Calculated properties

PBE predicts that Ni (110) (11.2 Å film) has a mean distance to the nearest neighbour of 2.429 Å, a distance between the film's outermost nuclei of 9.759 Å and a shortest distance between two atoms of 2.392 Å. PBE gives Mg4PdZn (100) in C2/m (5.1 Å film) a mean distance to the nearest neighbour of 2.793 Å, a distance between the film's outermost nuclei of 3.111 Å and a shortest distance between two atoms of 2.778 Å. r²SCAN gives Th2Ag (101) in I4/mcm (4.5 Å film) a mean distance to the nearest neighbour of 3.078 Å, a distance between the film's outermost nuclei of 2.697 Å and a shortest distance between two atoms of 3.031 Å. PBE gives ZnInAlO4 (11-20) in R3m (6.6 Å film) a mean distance to the nearest neighbour of 1.917 Å, a distance between the film's outermost nuclei of 5.250 Å and a shortest distance between two atoms of 1.778 Å. PBEsol predicts that ordered Sc0.6In0.4N (100) in C2/m (18.4 Å film) has a mean distance to the nearest neighbour of 2.187 Å, a distance between the film's outermost nuclei of 17.24 Å and a shortest distance between two atoms of 1.990 Å. rev-vdW-DF2 gives a sheet of PbSe in Cmcm (4 layers) a mean distance to the nearest neighbour of 2.834 Å, a height between the outermost atoms of 20.90 Å and a mean spacing of the layers of 6.019 Å. PBEsol predicts that Pb3SeTe2 (10-10) in P-3m1 (11.6 Å film) has a mean distance to the nearest neighbour of 2.999 Å, a distance between the film's outermost nuclei of 10.50 Å and a shortest distance between two atoms of 2.854 Å. PBEsol predicts that the (0001) surface of Co2Ni in P-3m1 (12.0 Å film) has a mean distance to the nearest neighbour of 2.425 Å, a distance between the film's outermost nuclei of 9.983 Å and a shortest distance between two atoms of 2.417 Å. PBE predicts that TiVSi4 (110) in F222 (6.1 Å film) has a mean distance to the nearest neighbour of 2.443 Å, a distance between the film's outermost nuclei of 5.378 Å and a shortest distance between two atoms of 2.382 Å. PBEsol gives a thin film exposing the (110) face of CdSe (about 8 Å thick, with S for the outermost Se) a mean distance to the nearest neighbour of 2.573 Å, a height between the outermost atoms of 5.938 Å and a distance from a replaced site to the nearest atom of the rest of the film of 2.529 Å. PBEsol predicts that ordered Si1.5Ge0.5C (100) in I-4m2 (9.8 Å film) has a mean distance to the nearest neighbour of 1.955 Å, a distance between the film's outermost nuclei of 9.537 Å and a shortest distance between two atoms of 1.807 Å. LDA predicts that the (010) surface of ZrTiSi4 in Pmmn (7.2 Å film) has a mean distance to the nearest neighbour of 2.471 Å, a distance between the film's outermost nuclei of 5.843 Å and a shortest distance between two atoms of 2.346 Å. PBE gives a thin film exposing the (10-10) face of CrGeTe2 (about 11 Å thick (on the ordered crystal's own axes), with Se for the outermost Te) (remark: doubtful: the cell may not be fully relaxed) a mean distance to the nearest neighbour of 2.768 Å, a height between the outermost atoms of 9.220 Å and a distance from a replaced site to the nearest atom of the rest of the film of 2.691 Å. PBEsol predicts that Ti2Co3Al3 (11-20) in R3m (5.5 Å film) has a mean distance to the nearest neighbour of 2.440 Å, a distance between the film's outermost nuclei of 4.397 Å and a shortest distance between two atoms of 2.231 Å. PBE predicts that the (001) surface of CsGaS2-mC16 in C2/c (11.1 Å film) has a mean distance to the nearest neighbour of 2.601 Å, a distance between the film's outermost nuclei of 10.05 Å and a shortest distance between two atoms of 2.141 Å. PBE+D3(BJ) gives an atomically thin sheet of Tl2O in R-3m (2 layers) a mean distance to the nearest neighbour of 2.557 Å. PBEsol gives GeSiN2O (100) in P2_1 (14.4 Å film) a mean distance to the nearest neighbour of 1.697 Å, a distance between the film's outermost nuclei of 12.95 Å and a shortest distance between two atoms of 1.618 Å. PBEsol predicts that a (100) film of Li2AgCd (about 11 Å thick ({110} on the underlying cubic axes), with Mg for the outermost Ag) has a mean distance to the nearest neighbour of 2.723 Å, a height between the outermost atoms of 9.783 Å and a distance from a replaced site to the nearest atom of the rest of the film of 2.790 Å. LDA gives Ba2IrO4 (001) in I4/mmm (19.6 Å film) a mean distance to the nearest neighbour of 2.177 Å, a distance between the film's outermost nuclei of 17.08 Å and a shortest distance between two atoms of 1.973 Å. PBEsol predicts that Ti3Co2NiSi3 (110) in Amm2 (5.2 Å film) has a mean distance to the nearest neighbour of 2.290 Å, a distance between the film's outermost nuclei of 4.522 Å and a shortest distance between two atoms of 2.189 Å. r²SCAN predicts that ordered Sn0.5Si0.5O2 (010) in Cmmm (9.7 Å film) has a mean distance to the nearest neighbour of 1.844 Å, a distance between the film's outermost nuclei of 8.755 Å and a shortest distance between two atoms of 1.719 Å. PBE+D3(BJ) gives an atomically thin sheet of HfSSe in P3m1 (2 layers) a mean distance to the nearest neighbour of 2.586 Å, a height between the outermost atoms of 9.005 Å and a mean spacing of the layers of 5.961 Å. PBEsol predicts that the (11-20) surface of LaYAl6 in P-6m2 (16.1 Å film) has a mean distance to the nearest neighbour of 2.827 Å, a distance between the film's outermost nuclei of 15.48 Å and a shortest distance between two atoms of 2.706 Å. PBE predicts that the (100) surface of Sn in Imma (14.4 Å film) has a mean distance to the nearest neighbour of 3.035 Å, a distance between the film's outermost nuclei of 11.27 Å and a shortest distance between two atoms of 3.026 Å.